Simulation summary

r2SCAN+U shifted to the HSE06 gap gives MgMnWO6 (space group P42nm) a calculated absorption threshold measured from the band-gap energy of 0.71 eV, a threshold energy for direct absorption of 10 per micrometer of 3.53 eV, an optical absorption coefficient for vertical transitions at a wavelength of 589 nm of 0.00 per μm and a maximum theoretical PV efficiency for a 0.5-micrometer-thick absorber (direct absorption only) of 4.2 %.
r2SCAN gives SrLa2Co (space group No. 164) a Sr magnetic moment of 0.06 μB and a Co magnetic moment of 0.07 μB.
r2SCAN predicts that Ca5MgIn6 (space group No. 71) has a real part ε_1 of the complex permittivity for 633 nm light of -11 and a dielectric loss factor ε″ at 633 nm wavelength of 12.
r2SCAN+U predicts that CsBaCrO4 (space group No. 11) has an EFG tensor eigenvalue V_zz for Cs of 4.91 ×10²¹ V/m², a quadrupole asymmetry parameter for cesium of 0.55, an absolute value of the nuclear quadrupole coupling constant of cesium of 0.408 MHz, a highest-frequency Cs NQR line of 0.085 MHz, an EFG tensor eigenvalue V_zz for Ba of -6.35 ×10²¹ V/m² and a quadrupole asymmetry parameter for barium of 0.56.